{"formula": "RbTiSe2S", "sg": "#2", "xc": "r²SCAN with spin–orbit coupling", "r2SCAN gap with the coupling [eV]": 0.74}
{"formula": "TiAs2O7", "sg": "C2/c", "xc": "r²SCAN with spin–orbit coupling", "r2SCAN gap with the coupling [eV]": 3.28}
{"formula": "GeS2F12", "sg": "#58", "xc": "r²SCAN with spin–orbit coupling", "r2SCAN gap with the coupling [eV]": 5.88}
{"formula": "Ba4ZrN4", "sg": "#2", "xc": "r²SCAN with spin–orbit coupling", "r2SCAN gap with the coupling [eV]": 1.30}
{"formula": "Sr2Cu2S3", "sg": "#12", "xc": "r²SCAN with spin–orbit coupling", "r2SCAN gap with the coupling [eV]": 1.60}
{"formula": "Rb2ZrF6", "sg": "#63", "xc": "r²SCAN with spin–orbit coupling", "r2SCAN gap with the coupling [eV]": 6.58}
{"formula": "YVSe4", "sg": "#2", "xc": "r²SCAN with spin–orbit coupling", "r2SCAN gap with the coupling [eV]": 1.12}
{"formula": "Hf3Sn2S8", "sg": "#12", "xc": "r²SCAN with spin–orbit coupling", "r2SCAN gap with the coupling [eV]": 0.87}